When LuCo15Ga16 (Fm-3m) is calculated with r2SCAN meta-GGA, the density is 9.26 g/cm³, the cohesive energy is 3.92 eV/atom and the states at Fermi level is 0.189 per eV per atom.

We ran r2SCAN meta-GGA on HoIrPb (#189) (remark: 4f moments left out) and found that its magnetic moment is 0.00 μB/atom.

We ran HSE06 hybrid DFT on iridium diarsenide (#13) and found that its theoretical band gap is 0.73 eV. When IrAs2 (arsenopyrite type, P21/c) is measured, the optical gap is 1.0 eV (powder, 298 K, approximate value, diffuse reflectance).

We ran r2SCAN+rVV10 on neodymium sulfoiodide (#29) and found that its formation energy is -2.08 eV/atom.